Calculated properties

Q: What does WC give for InIrRuHf (F-43m)?
A: The N(E) within ~0.2 eV of E_F is 0.126 states/eV per atom.

Q: What does HSE06 give for LaNiSn (P4/nmm)?
A: The N(E) within ~0.2 eV of E_F is 0.473 states/eV per atom.